{"compound": "TiRuAl₂", "space_group": "F4̄3m", "system": "+1.5% biaxial strain in the (111) plane", "method": "DFT-PBEsol", "harmonic mean of the directional hole effective masses [m_e]": 0.623, "elastic strain energy [meV/atom]": 7.055, "average in-plane stress (tensile positive) [GPa]": 5.204}
{"compound": "AgPSe₂", "space_group": "R3̄m", "method": "DFT-PBEsol", "near-Fermi-level density of states (DOS, window half-width ≈ 0.2 eV) [states/eV per atom]": 0.249, "mean magnitude of the group velocity on the Fermi surface [10⁵ m/s]": 5.847}
{"compound": "Mg3Be2Se4Te", "space_group": "Imm2", "method": "PET-OMAD-S (machine-learned potential)", "E_form [eV atom⁻¹]": -0.9}
{"compound": "Ga₆AsSb₅", "space_group": "R3", "method": "PET-OMAD-S (machine-learned potential)", "remark": "without LO-TO splitting", "highest Γ-point phonon frequency [cm^-1]": 230}
{"compound": "BaSc₂Te₄O₁₂", "space_group": "P1̄", "method": "mBJ", "harmonic mean of the directional hole effective masses [m_e]": 1.769}
{"compound": "CmPt2", "space_group": "Fd-3m", "method": "DFT-r2SCAN", "magnetic moment per atom [μB/atom]": 2.4}
{"compound": "CdS", "space_group": "P6₃mc", "system": "started as P63mc", "method": "DFT-PBEsol", "relative energy vs. the P3m1 polymorph [meV/atom]": -0.84}
{"compound": "Mg6CuGa2", "space_group": "P-62m", "method": "DFT (LDA)", "remark": "doubtful: it includes the strain energy of another functional's geometry", "E_form [eV atom⁻¹]": -0.1}